DFT results

According to HSE06, kotoite-type Cd3(BO3)2(010) (outermost layer O, subsurface B, 2 O and 3 Cd, from the bulk band edges) has an ionization potential (IP) of 8.8 eV.
At the HSE06 level, the (110) surface of CsSrF3 [Pm-3m] (ending in half a plane of F over CsSrF, from the bulk band edges) shows an ionization potential (IP) of 8.9 eV.
At the HSE06 level, CaBiS2F(100) [P4/nmm] (outermost layer CaBiS2F, subsurface CaBiS2F, from the bulk band edges) shows an ionization potential (IP) of 5.0 eV.
At the HSE06 level, CsTl(011) [Fddd] (outermost layer Cs, subsurface Cs and Cs, from the bulk band edges) shows an ionization potential (IP) of 1.9 eV.
At the HSE06 level, double perovskite Sr2HoRuO6(10-1) (outermost layer O, subsurface O and O, from the bulk band edges) (remark: 4f levels left out) shows an ionization potential (IP) of 6.4 eV.
At the r2SCAN level, Hg3BeS4(110) [I-42m] (outermost layer HgBeS2, subsurface S, from the bulk band edges) shows an ionization potential (IP) of 5.9 eV.
At the r2SCAN level, Cu2NiMn3O8(0001) [R-3m] (outermost layer a half-occupied layer of Ni, subsurface Cu, from the bulk band edges) shows an ionization potential (IP) of 4.0 eV.
According to HSE06, Ba2In2O5(10-1) [C2/c] (outermost layer In2O3, subsurface Ba2O2, from the bulk band edges) has an ionization potential (IP) of 6.2 eV.
According to HSE06, La4Cu6MnS10(1-13) [P-1] (outermost layer a half-occupied layer of S, subsurface a half-occupied layer of S and La, from the bulk band edges) has an ionization potential (IP) of 5.6 eV.
At the r2SCAN+rVV10 level, Cd4TeSe3(210) [P-43m] (outermost layer a half-occupied layer of Se, subsurface Cd, from the bulk band edges) shows an ionization potential (IP) of 6.2 eV.
Measurements on SiO2 (amorphous) find an ionisation energy of 9.4 eV. According to HSE06, the (100) surface of SiO2 [Fd-3m] (ending in half a plane of O over Si, from the bulk band edges) has an ionization potential (IP) of 8.3 eV.
According to r2SCAN, the (111) surface of Sc2Ti2O7 [C2/m] (ending in O over O and Sc, from the bulk band edges) has an ionization potential (IP) of 7.1 eV.
At the HSE06 level, the (103) surface of Ge4SeS3 [Pm] (ending in Ge over half a plane of S, GeSe (out of GeSeS) and Ge, from the bulk band edges) shows an ionization potential (IP) of 4.8 eV.
At the HSE06 level, HfTiO4(001) [P-1] (outermost layer O, subsurface O and Hf, from the bulk band edges) shows an ionization potential (IP) of 8.8 eV.
According to r2SCAN+rVV10, Mg2Cd2TeSe3(30-1) [C2] (outermost layer Mg2Cd2TeSe3, subsurface Mg2Cd2TeSe3, from the bulk band edges) has an ionization potential (IP) of 6.1 eV.
According to HSE06, Sc2O3(0001) [R-3c] (outermost layer Sc, subsurface 3 O, from the bulk band edges) has an ionization potential (IP) of 5.5 eV.
According to r2SCAN, the (010) surface of SbOCl [P21/c] (ending in Sb over O, from the bulk band edges) has an ionization potential (IP) of 6.5 eV.
According to r2SCAN+rVV10, BiSb3Te6(0001) [R3m] (outermost layer Te, subsurface Bi, from the bulk band edges) has an ionization potential (IP) of 4.9 eV.
When SiC (phase not stated) is measured, the ionisation energy is 6.46 eV (p-type; sum of electron affinity and band gap). According to r2SCAN, 4H-SiC(10-10) (outermost layer SiC, subsurface Si2C2, from the bulk band edges) has an ionization potential (IP) of 5.9 eV.
At the r2SCAN+U level, FeIn(AsO4)2(100) [I-4m2] (outermost layer 2 O, subsurface FeInAs2O4, from the bulk band edges) shows an ionization potential (IP) of 8.4 eV.
According to r2SCAN, the (001) surface of Cd2SnSiP4 [I-4] (ending in half a plane of P over CdSn, from the bulk band edges) has an ionization potential (IP) of 5.5 eV.
According to HSE06, La4O4Se3(100) [Amm2] (outermost layer a half-occupied layer of LaOSe, subsurface LaO, from the bulk band edges) has an ionization potential (IP) of 4.9 eV.
According to r2SCAN+rVV10, the (001) surface of Bi4(P2Se6)3 [P-1] (ending in Se over Se and 3 Se, from the bulk band edges) has an ionization potential (IP) of 5.8 eV.
According to r2SCAN, Ca2ZrTiGe2O10(110) [P-1] (outermost layer O, subsurface O, O, O and Ca2ZrTiGe2O2, from the bulk band edges) has an ionization potential (IP) of 7.4 eV.
According to r2SCAN, LiMg(NH3)2(BH4)3(10-10) [P63/m] (outermost layer 2 H, subsurface H, from the bulk band edges) has an ionization potential (IP) of 6.4 eV.
At the r2SCAN level, Zr3TiO8(001) [I-42m] (outermost layer 2 O, subsurface ZrTi, from the bulk band edges) shows an ionization potential (IP) of 7.9 eV.
At the r2SCAN level, the (11-3) surface of NaPr2OsO6 [P21/c] (ending in O over 2 O, from the bulk band edges) (remark: 4f levels left out) shows an ionization potential (IP) of 4.9 eV.
At the HSE06 level, SiP2Se6(0001) [R3] (outermost layer 3 Se, subsurface P, from the bulk band edges) shows an ionization potential (IP) of 6.2 eV.
According to HSE06, C18H6Ca3O12(10-14) [R-3] (outermost layer O (out of CaO), subsurface HCO (out of H2C4O), a half-occupied layer of C4O2, HC3 (out of H2C4O), Ca (out of CaO) and 2 C, from the bulk band edges) has an ionization potential (IP) of 7.9 eV.
Experimentally, NaCl (Fm-3m) has an ionisation energy of 8.54 eV (photoelectric threshold). According to r2SCAN, NaCl(210) (outermost layer a half-occupied layer of NaCl, subsurface NaCl, from the bulk band edges) has an ionization potential (IP) of 7.0 eV.
At the r2SCAN level, Sr4(CN2)N2(001) [Pnma] (outermost layer Sr, subsurface Sr and N, from the bulk band edges) shows an ionization potential (IP) of 2.3 eV.
According to r2SCAN, LuNbO4(010) [P2/c] (outermost layer 2 O, subsurface Lu, from the bulk band edges) has an ionization potential (IP) of 7.8 eV.